First-principles data

Calculations on La3As2Sb (space group P-3m1, trigonal) with HSE06 yield a wavenumber of the lowest-lying optical phonon at the Brillouin zone centre (negative if imaginary) of 75.96 cm⁻¹.
With PET-OMat-S (machine-learned potential), we obtain for LaPd2Al (space group Pmmn, orthorhombic) (remark: without LO-TO splitting) a highest-frequency Γ mode without LO–TO splitting of 288 cm⁻¹.
Calculations on ordered Mg0.5Cd0.25Zn0.25O (space group Cm, monoclinic) with r2SCAN+D3(BJ)-ATM (remark: doubtful: it includes the strain energy of another functional's geometry) yield a heat of formation of -2.12 eV per atom.
Calculations on In4Al2NSbAs4 (space group Pm, monoclinic) with r2SCAN+D4 (remark: doubtful: it includes the strain energy of another functional's geometry) yield an E_mix (ref. In4Al2NSb5 and In4Al2NAs5, both Pm) of 22.35 meV per atom.
With TASK, we obtain for LaSc2Al3N6 (space group P3m1, trigonal) (at the lattice parameters of YSc2Al3N6) an electronic density of states near the Fermi level (within about 0.4 eV) of 0.096 states/eV per atom.
With PBEsol, we obtain for MgPb4Se2Te3 (space group R3m) an atomic volume of 39.3 Å^3/atom.
Calculations on ZrPtNi4 (space group F-43m, cubic) with r2SCAN yield an atomic volume of 12.7 Å^3/atom.
Calculations on NaLi2BiBr6 (space group R-3, rhombohedral) (+2.25% (0001) biaxial strain) with PBEsol yield a wavenumber of the lowest-lying optical phonon at the Brillouin zone centre (negative if imaginary) of 45.00 cm⁻¹, a one-third of the trace of the high-frequency dielectric tensor of 3.765, a polarization-averaged long-wavelength refractive index of 1.940 and a n_e − n_o of -0.218.